| Formula | System | Functional | Remark | C_Q(¹⁷O) [MHz] |
|---|---|---|---|---|
| a-InGaZnO₄ at a low density of 5.53 g/cm³ | O atom (bonded to 2 In and 1 Ga at 1.83 to 2.13 Å), defect-free, quenched sample 4 | HSE06 on r2SCAN geometries | such values missed their lab check; a learned potential made the glass | 6.09 |